When Cd₂PdSr [Cmcm, orthorhombic] is calculated with r2SCAN, the energy of formation is -0.52 eV per atom.